Computed values

Formula & Space group & Case & Functional & Remark & Result \\
\hline
3C-SiC & F-43m & Pt on C's site, neutral & r2SCAN + T-matrix and Boltzmann transport & this method missed its lab check & defect concentration for a 10% reduction in lattice thermal conductivity at 300 K 1.7e+18 per cm³; defect concentration for a 50% reduction in lattice thermal conductivity at 300 K 3.1e+19 per cm³ \\
LuPdIn & P-62m & (11-20) top surface, current in that plane and perpendicular to [0001], single crystal with fully diffuse surfaces & r2SCAN + a Boltzmann size-effect model & not checked against measurements; its bulk resistivity comes from a calculation that missed its lab check; the phonons aren't converged & thin-film resistivity at 295 K and 5 nm thickness 85.3 uOhm cm; thin-film resistivity at 295 K and 10 nm thickness 70.6 uOhm cm; thin-film resistivity at 295 K and 20 nm thickness 63.0 uOhm cm \\
beta-Si3N4 & P63/m & interstitial C, charge +1, C1 symmetry, local vibrational mode: the 2nd highest of 2, mostly of atoms other than the defect's C, in a phonon gap & RPBE at r2SCAN's lattice & its lab check passed, but had no case like this; may lie within the host's longitudinal optical band & harmonic wavenumber 743 cm-1 \\
interstitial O in amorphous InGaZnO4 (cooled at 270 K/ps) & - & at a site where it rests at charge 0 as a peroxide ion, with O bonded to Zn at 2.00 Å, In at 2.07 Å, Ga at 2.30 Å, and O bonded to Ga at 1.95 Å, In at 2.31 Å, In at 2.56 Å & DD-PBE0 & a learned potential made the glass; not checked against measurements, and a related check on crystals missed; a single hole may be bound too weakly; one site in one model; includes a lasting rearrangement of the glass & effective U of the defect -0.55 eV \\
aqueous cleavage of the Ge-O bond of Ge(GeH3)3-OGeH3 (a cluster model of germanium's native oxide) by water & - & 3 further explicit waters, in pure water, direct path with no adduct & r2SCAN-D4/SMD//B3LYP-D4 & this method missed its lab check; the change with temperature is unreliable & log10 of the Eyring rate constant per bond (s⁻¹) in pure water at 80 °C -2.3; log10 of the Eyring rate constant per bond (s⁻¹) in pure water at 160 °C -1.1 \\
an isolated pair of neutral I and W atoms & - & lowest electronic state found, relative to the separate atoms & scalar-relativistic LDA & not checked against measurements & interaction potential at an internuclear distance of 0.4 Å 8426.2 eV; interaction potential at an internuclear distance of 0.45 Å 5825.9 eV; interaction potential at an internuclear distance of 0.5 Å 4163.5 eV; interaction potential at an internuclear distance of 0.6 Å 2282.7 eV; interaction potential at an internuclear distance of 0.7 Å 1306.4 eV; interaction potential at an internuclear distance of 0.8 Å 772.6 eV \\
a free-standing (001) film of 6 cation layers cut from polar orthorhombic (Pca21) HfO2 & - & polar axis c, with 4 H2O taken up on each face per 26 Å² cell, faces named by its polarization as cut & HSE06 on r2SCAN+rVV10 geometries & not checked against measurements & parent-crystal ΔE vs. bulk monoclinic (P21/c) 72.4 meV per cation \\
gaseous In(nPr)3 & - & - & PBE0-D3(BJ) & - & μ 0.22 D; highest occupied molecular orbital (HOMO) energy -6.38 eV; theoretical HOMO–LUMO gap 5.60 eV; zero-point vibrational energy 730.9 kJ/mol; standard molar entropy at 298 K 523 J/(mol K); harmonic ν̃ of the most intense IR band 3089 cm-1 \\
amorphous 1:4:1 indium-gallium-zinc oxide & - & O atom (bonded to 1 In and 2 Ga; 2.53 Å from the defect) at interstitial H (charge +1; as a hydroxyl; nearest metals Ga at 2.5 Å, Ga at 2.5 Å, Ga at 2.7 Å, Ga at 2.7 Å and Ga at 2.8 Å) & LAK on r2SCAN geometries & such values missed their lab check; a learned potential made the glass & C_Q(¹⁷O) 5.16 MHz \\
cubic diamond (C) & - & hydrogen interstitial migration, path: the lowest for long-range travel, charge -1 & r²SCAN & this method missed its lab check & migration volume (positive if pressure raises the barrier) -0.4 Å3; lowest slope of migration energy vs. tensile biaxial strain in the (001) plane among hop orientations -28 meV/%; biaxial strain sensitivity of the activation energy for migration, (001) plane, tension positive, signed maximum over orientations 121 meV/%; lowest (signed) strain coefficient of the migration energy among orientations, under uniaxial tension along [110] -136 meV/%; upper limit over orientations of the slope of hopping barrier versus tensile strain, uniaxial loading along [110] 108 meV/% \\
α-cristobalite SiO2(101) slab bearing 4.9 OCH3 per square nanometer of surface & - & band of the antisymmetric C-H stretch of CH3 bonded to O (16 modes per cell), 1.6 nm² cell & GGA-PBEsol & not checked against measurements; rough, from few k-points & infrared intensity per cell, sum of the two in-plane polarizations 270 km/mol \\
Ni2Al3(10-10) surface & P-3m1 & outer planes as cut: Al/AlNi/AlNi/Al at depths of 0.0/1.2/2.3/3.5 Å, axes: 4.0 × 4.0 × 4.9 Å & r2SCAN+rVV10//rev-vdW-DF2 & not checked against measurements & E_vac − E_F 4.01 eV \\
the gas-phase dissociative ionization e⁻ + HfCl3(OSiH3) → HfCl2(OSiH3) + Cl⁺ + 2 e⁻ & - & - & B2GP-PLYP-D3(BJ)//ωB97X-D3(BJ) & not checked against measurements & thermochemical onset at 0 K 18.20 eV \\
indium gallium oxide (amorphous, 2 In per 1 Ga) & - & O atom (neighbours Ga at 1.82 Å (which has 3 O), In at 2.12 Å (5 O), In at 2.21 Å (6 O); 3.5 Å from the defect) at an O vacancy (charge +1; the missing O was bonded to 1 In and 2 Ga; nearest metals Ga at 2.1 Å, Ga at 2.5 Å, In at 2.6 Å, In at 3.3 Å and Ga at 3.3 Å) & r²SCAN & a learned potential made the glass; it may ionize in a larger cell; this form is never the stable one in HSE06 & s-channel spin population in the atom's projector augmented-wave sphere 0.003 electrons; p-electron spin moment of the atom within its PAW sphere 0.037 electrons \\
aqueous cleavage of the Si-H bond of Si(BH3⁻)(SiH3)(OH)-H (a cluster model of silicon with boron) by HF & - & 3 further explicit waters, etchant at 1 mol/L, associative path & LC-ωPBE-D3(BJ)/SMD//B3LYP-D4 & this method missed its lab check & ΔG_RC relative to isolated reactants (T = 25 °C) 21.5 kJ/mol; free energy of TS1 (Si–F formation with H transfer) relative to the isolated reactants at 25 °C 95.4 kJ/mol; relative Gibbs energy of the intermediate adduct (25 °C, separated reactants taken as zero) 92.1 kJ/mol; ΔG(separated reactants → TS2) at 25 °C (3 H transfers with Si–H bond breaking) 110.9 kJ/mol; ΔG_PC relative to isolated reactants (T = 25 °C) -74.4 kJ/mol \\
one Co atom on free-standing graphene with a divacancy whose 4 rim atoms each carry one H & - & - & HSE06+rVV10 on r2SCAN+rVV10 geometries & the same calculation in r2SCAN+rVV10 missed its lab check & E_bind at the most favourable binding site, free-atom reference, positive when bound 0.64 eV; transition-state energy relative to the isolated atom, for passage through the sheet 0.54 eV; ΔE at the most stable site, relative to an adatom on the defect-free sheet -0.36 eV; transition-state energy for passing through the sheet, relative to an adatom on the pristine sheet 0.82 eV \\